Au3Bi4Sm3 [I-43d, no. 220] / HSE06 hybrid DFT / density 11.84 g/cc / formation energy ΔEcp relative to the most competing phases -71 meV per atom